Simulation summary

Within G0W0 with the Bethe-Salpeter equation (from r2SCAN), InAlO3 (P63/mmc) is found to have a lowest G₀W₀-BSE excitation energy at Q = 0 of 4.89 eV and a theoretical binding energy of the exciton associated with the optical gap of 0.31 eV.